Simulation summary

We ran r2SCAN meta-GGA on Ca2Pd2Ge (Fdd2) and found that its net magnetization is 0.00 μB per atom.

When La2H2Se (P-3m1) is calculated with r2SCAN meta-GGA, the net magnetization is 0.00 μB per atom.

We ran r2SCAN meta-GGA on ZrOsTe (F-43m) and found that its net magnetization is 0.00 μB per atom.

When zirconium trifluoride (ZrF3) (P4/n) is calculated with r2SCAN meta-GGA, the net magnetization is 0.00 μB per atom.

When CdGeSeBr2 (Cmcm) is calculated with r2SCAN meta-GGA, the net magnetization is 0.00 μB per atom.

When B19 TiPd (Pmma) is calculated with r2SCAN meta-GGA (remark: the magnetic order is undecided), the net magnetization is 0.00 μB per atom.

We ran r2SCAN meta-GGA on Ca3Cu8Sn4 (P63mc) and found that its net magnetization is 0.00 μB per atom.

We ran GGA-PBEsol on KZnAs (P63/mmc) and found that its net magnetization is 0.00 μB per atom.

We ran r2SCAN+D4 on ZrNbO2Cl4 (P-1) and found that its net magnetization is 0.00 μB per atom.

When Ca3Ni6RuB2 (R-3m) is calculated with r2SCAN meta-GGA, the net magnetization is 0.00 μB per atom.

When Ca3Ga2N4 (Pnnm) is calculated with r2SCAN meta-GGA, the net magnetization is 0.00 μB per atom.

We ran r2SCAN meta-GGA on silicon hexaboride (SiB6) (R-3m) and found that its net magnetization is 0.08 μB per atom.